- zinc-blende BN(100) deposited on HfO2(010) [Pbca]: r²SCAN+rVV10 with HSE06 band edges valence band discontinuity ΔE_v (positive if higher in BN) 3.14 eV, conduction band discontinuity ΔE_c (positive if higher in BN) 2.92 eV
- Pb(111) bonded to Ti-terminated orthorhombic perovskite-structured CaTiO3(010): r²SCAN+rVV10 with HSE06 band edges electron injection barrier 0.376 eV
- cubic Mg2Ge(111) deposited on B3 BeTe(110): r²SCAN+rVV10 with HSE06 band edges valence band discontinuity ΔE_v (positive if higher in Mg2Ge) 1.33 eV, conduction band discontinuity ΔE_c (positive if higher in Mg2Ge) -0.632 eV
- ScZr/amorphous Al2O3 stack: DFT-r2SCAN (remark: a learned potential made the glass) metal work function after separation from the dielectric 3.13 eV, ideal work of separation with unrelaxed surfaces 4.02 J/m^2
- film of orthorhombic CuTe(001) on orthorhombic TiSi(210): r²SCAN+rVV10 ideal work of separation 0.485 J/m^2, closest atomic contact across the interface 2.85 Å, work function difference (CuTe minus TiSi) -0.109 eV
- cubic Ge(110) deposited on L-Mg2NF(001), coincidence cell 3: r²SCAN+rVV10 with HSE06 band edges valence band discontinuity ΔE_v (positive if higher in Ge) 2.05 eV, conduction band discontinuity ΔE_c (positive if higher in Ge) -0.953 eV
- half-Heusler YNiSb(110) deposited on tetragonal CuGaS2(110): r²SCAN+rVV10 with HSE06 band edges valence band discontinuity ΔE_v (positive if higher in YNiSb) 0.914 eV, conduction band discontinuity ΔE_c (positive if higher in YNiSb) -0.869 eV
- film of orthorhombic YSi(010) on tetragonal Ag4SiO4(101): r²SCAN+rVV10 (remark: this method failed a lab check: work of separation) ideal work of separation 3.28 J/m^2